amorphous In-Zn-O with In:Zn = 1:5, Zn atom (bonded to 4 O; 2.88 Å from the defect) at interstitial H (charge -1; as a hydroxyl; nearest metals Zn at 2.4 Å, Zn at 2.5 Å, Zn at 2.7 Å, Zn at 2.8 Å and In at 2.8 Å); DFT-r2SCAN (remark: not checked against measurements; a learned potential made the glass; it may ionize in a larger cell; metals trap two of the electrons, and in HSE06 such forms are almost never as stable as charge +1; includes a lasting rearrangement of the glass; without the cell's charged background, about 0.2 eV higher per unit of positive charge; with the core hole its sign may differ); initial-state Zn 1s binding-energy shift (relative to its element's mean in the defect-free film): 0.18 eV; initial-state Zn 1s binding-energy shift (relative to the same atom without the defect): 0.05 eV
amorphous Ga-Zn-O with Ga:Zn = 1:5, Zn atom (bonded to 4 O; 3.88 Å from the defect) (the higher in shift of 2 such) at an O vacancy (charge 0; the missing O was bonded to 4 Zn; nearest metals Zn at 1.5 Å, Zn at 1.5 Å, Zn at 1.9 Å, Zn at 2.4 Å and Zn at 3.4 Å); DFT-r2SCAN (remark: not checked against measurements; a learned potential made the glass; with the core hole its sign may differ); initial-state Zn 1s binding-energy shift (relative to its element's mean in the defect-free film): -0.24 eV; initial-state Zn 1s binding-energy shift (relative to the same atom without the defect): 0.05 eV
amorphous Ga-Zn-O with Ga:Zn = 2:1, Zn atom (bonded to 4 O; to 3 O without the defect; 3.12 Å from the defect) at interstitial H (charge -1; as a hydroxyl; nearest metals Ga at 2.4 Å, Zn at 2.6 Å, Zn at 2.7 Å, Zn at 3.1 Å and Ga at 3.2 Å); DFT-r2SCAN (remark: not checked against measurements; a learned potential made the glass; metals trap two of the electrons; without the cell's charged background, about 0.2 eV higher per unit of positive charge; with the core hole its sign may differ); initial-state Zn 1s binding-energy shift (relative to its element's mean in the defect-free film): 0.18 eV; initial-state Zn 1s binding-energy shift (relative to the same atom without the defect): -0.60 eV
amorphous InGaZnO4 (cooled at 3 K/ps), Zn atom (with a share of the trapped electrons; neighbours O at 1.98, 2.01 and 2.08 Å; nearest metal Ga at 2.50 Å; 1.42 Å from the defect) at an O vacancy with one H 2.4 Å away (charge -1; as H on metal; the missing O was bonded to 2 Ga and 1 Zn; the metals nearest to the vacant site are Zn at 1.4 Å, Ga at 1.4 Å, Ga at 2.0 Å, Zn at 3.4 Å and Zn at 3.7 Å); DFT-r2SCAN (remark: not checked against measurements; a learned potential made the glass; it may ionize in a larger cell; metals trap two of the electrons, and in HSE06 such forms are almost never as stable as charge +1; without the cell's charged background, about 0.2 eV higher per unit of positive charge; with the core hole its sign may differ); initial-state Zn 1s binding-energy shift (relative to its element's mean in the defect-free film): 0.23 eV; initial-state Zn 1s binding-energy shift (relative to the same atom without the defect): 0.65 eV
amorphous Ga-Zn oxide (Ga:Zn = 1:2), Zn atom (bonded to 4 O; 3.46 Å from the defect) at an O vacancy (charge 0; the missing O was bonded to 1 Ga and 2 Zn; nearest metals Zn at 1.3 Å, Ga at 1.6 Å, Zn at 2.2 Å, Zn at 3.4 Å and Ga at 3.4 Å); DFT-r2SCAN (remark: not checked against measurements; a learned potential made the glass; with the core hole its sign may differ); initial-state Zn 1s binding-energy shift (relative to its element's mean in the defect-free film): -0.54 eV; initial-state Zn 1s binding-energy shift (relative to the same atom without the defect): 0.10 eV
amorphous Ga-Zn oxide (Ga:Zn = 1:1), Zn atom (bonded to 4 O; 2.87 Å from the defect) at an O vacancy holding two H (charge 0; as two H on metals; the missing O was bonded to 2 Ga and 1 Zn; nearest metals Ga at 1.8 Å, Ga at 1.9 Å, Zn at 2.4 Å, Zn at 2.6 Å and Ga at 3.4 Å); DFT-r2SCAN (remark: not checked against measurements; a learned potential made the glass; includes a lasting rearrangement of the glass; with the core hole its sign may differ); initial-state Zn 1s binding-energy shift (relative to its element's mean in the defect-free film): 0.51 eV; initial-state Zn 1s binding-energy shift (relative to the same atom without the defect): 0.26 eV
In-Ga-Zn oxide (amorphous, 2:1:3 metal atomic ratio), Zn atom (bonded to 4 O; 2.79 Å from the defect) at an O vacancy (charge 0; the missing O was bonded to 3 In and 1 Zn; nearest metals In at 1.9 Å, Zn at 2.3 Å, In at 2.4 Å, In at 2.5 Å and Zn at 2.8 Å); DFT-r2SCAN (remark: not checked against measurements; a learned potential made the glass; it may ionize in a larger cell; with the core hole its sign may differ); initial-state Zn 1s binding-energy shift (relative to its element's mean in the defect-free film): -0.16 eV; initial-state Zn 1s binding-energy shift (relative to the same atom without the defect): 0.02 eV
In-Ga-Zn oxide (amorphous, 2:1:2 metal atomic ratio), Zn atom (bonded to 4 O; 3.50 Å from the defect) at an O vacancy holding one H (charge -1; as H on metal; the missing O was bonded to 1 In, 1 Ga and 1 Zn; nearest metals Ga at 1.5 Å, Zn at 1.9 Å, In at 2.0 Å, Zn at 3.4 Å and Zn at 3.7 Å); DFT-r2SCAN (remark: not checked against measurements; a learned potential made the glass; it may ionize in a larger cell; metals trap two of the electrons, and in HSE06 such forms are almost never as stable as charge +1; without the cell's charged background, about 0.2 eV higher per unit of positive charge; with the core hole its sign may differ); initial-state Zn 1s binding-energy shift (relative to its element's mean in the defect-free film): 0.26 eV; initial-state Zn 1s binding-energy shift (relative to the same atom without the defect): 0.15 eV
amorphous In-Ga-Zn oxide (In:Ga:Zn = 5:1:6), Zn atom (bonded to 4 O; to 5 O without the defect; 2.85 Å from the defect) at an O vacancy with one H 3.3 Å away (charge -1; as H on metal; the missing O was bonded to 2 In and 2 Zn; the metals nearest to the vacant site are In at 1.6 Å, Zn at 1.8 Å, Zn at 2.0 Å, Zn at 2.3 Å and Zn at 3.6 Å); DFT-r2SCAN (remark: not checked against measurements; a learned potential made the glass; it may ionize in a larger cell; metals trap two of the electrons, and in HSE06 such forms are almost never as stable as charge +1; without the cell's charged background, about 0.2 eV higher per unit of positive charge; with the core hole its sign may differ); initial-state Zn 1s binding-energy shift (relative to its element's mean in the defect-free film): -0.61 eV; initial-state Zn 1s binding-energy shift (relative to the same atom without the defect): 0.07 eV
amorphous In-Zn-O with In:Zn = 2:1, Zn atom (bonded to 5 O; 3.85 Å from the defect) at an O vacancy holding two H (charge 0; as two H on metals; the missing O was bonded to 4 In; nearest metals In at 1.9 Å, In at 2.1 Å, In at 2.4 Å, In at 2.6 Å and In at 3.4 Å); DFT-r2SCAN (remark: not checked against measurements; a learned potential made the glass; with the core hole its sign may differ); initial-state Zn 1s binding-energy shift (relative to its element's mean in the defect-free film): -0.15 eV; initial-state Zn 1s binding-energy shift (relative to the same atom without the defect): 0.03 eV
amorphous In-Ga-Zn oxide (In:Ga:Zn = 1:1:4), Zn atom (bonded to 5 O; to 4 O without the defect; 3.72 Å from the defect) at interstitial H (charge +1; as a hydroxyl; nearest metals Zn at 2.4 Å, Ga at 2.4 Å, Zn at 2.6 Å, In at 2.7 Å and Ga at 2.8 Å); DFT-r2SCAN (remark: not checked against measurements; a learned potential made the glass; includes a lasting rearrangement of the glass; without the cell's charged background, about 0.2 eV higher per unit of positive charge; with the core hole its sign may differ); initial-state Zn 1s binding-energy shift (relative to its element's mean in the defect-free film): 0.29 eV; initial-state Zn 1s binding-energy shift (relative to the same atom without the defect): 0.06 eV
In-Ga-Zn oxide (amorphous, 1:4:1 metal atomic ratio), Zn atom (bonded to 5 O; 3.02 Å from the defect) at an O vacancy holding one H (charge +1; as H on metal; the missing O was bonded to 2 Ga; nearest metals Ga at 1.8 Å, Ga at 2.4 Å, Zn at 2.7 Å, Ga at 2.9 Å and Zn at 3.0 Å); DFT-r2SCAN (remark: not checked against measurements; a learned potential made the glass; without the cell's charged background, about 0.2 eV higher per unit of positive charge; with the core hole its sign may differ); initial-state Zn 1s binding-energy shift (relative to its element's mean in the defect-free film): -0.25 eV; initial-state Zn 1s binding-energy shift (relative to the same atom without the defect): 0.29 eV